{"formula": "bare (110)-oriented molybdenum surface", "case": "ordered monolayer of the carboxylic acid C8H8O2 (R-COOH → RCOO* + ½ H2, R = benzyl), grafting density 3.58 molecules/nm², 1 per simulation cell", "xc": "BEEF-vdW on rev-vdW-DF2 geometries", "remark": "not checked against measurements; a carboxylate has bent over, and binds through its carbon too", "reaction energy per molecule relative to the uncoated surface and gas-phase molecules (negative = favorable) [eV]": -2.06}